First-principles data

With r2SCAN meta-GGA, we obtain for In3Al2As2Bi3 (Imm2, No. 44) a heat of formation of -0.16 eV atom⁻¹.